First-principles data

## cubic CdS(110)/cubic NaBr(110) heterojunction, fit 2
r²SCAN+rVV10 with HSE06 band edges results
Ev(CdS) - Ev(NaBr): 1.09 eV
Ec(CdS) - Ec(NaBr): -2.13 eV

## Pd3P (palladium phosphide) [Pnma], (031) facet
r²SCAN results
surface energy γ: 1.28 J m-2